Ti4VAl [Amm2] | r²SCAN | elastic Debye temperature: 403.2 K
Ra2Bi3SbO12 [C2] | GGA-PBEsol (remark: doubtful: the cell isn't fully relaxed) | volume: 18 Å³/atom
TiWPt<sub>2</sub>Si<sub>4</sub> [P4/mmm, tetragonal], V<sub>W</sub><sup>0</sup> center, supercell of 32 atoms | HSE12s | density of states within about 0.4 eV of the Fermi level: 0.380 states/eV per atom
CeTeCl [P4/nmm, tetragonal] | PBEsol+SOC | density of states within about 0.2 eV of the Fermi level: 2.824 states/eV per atom
Sr<sub>4</sub>Mg<sub>2</sub>Bi<sub>3</sub>P [Cm, monoclinic] | DFT-LDA | computed band gap: 0.4 eV
HfNiCuIn [P-3m1], Sc substituting for Hf, 1 in 8 | PET-MAD-S 1.6 (machine-learned potential) | substitution energy: -0.3 eV
Ba<sub>3</sub>LaFe<sub>2</sub>O<sub>9</sub> [P-3m1, trigonal], V<sub>Ba</sub><sup>0</sup> center (12-fold site), 30-atom host supercell, chemical potentials taken from the elemental phases | r²SCAN | formation energy: 8.7 eV
Ga5AlN3As3 [P31m], (10-10) surface, 5.3 Å film | PET-MAD-S 1.6 (machine-learned potential) | surface energy: 0.3 J/m2
YErNi<sub>6</sub>Si<sub>4</sub> [P6/mmm, hexagonal] | r²SCAN (remark: not the ground state) | magnetic moment: 0.3 μB/atom
La<sub>5</sub>YIn<sub>6</sub> [Immm, orthorhombic] | MS-PBEl | computed band gap: 0.0 eV
Sr2InGa3S8 [P222] | GGA-PBEsol | electron effective mass: 0.52 m_e
W<sub>3</sub>Mo<sub>2</sub>S<sub>10</sub>, V<sub>S</sub><sup>0</sup> center (site 4 of 5) in a sheet, supercell of 30 atoms | r²SCAN+rVV10 | electron affinity: 4.8 eV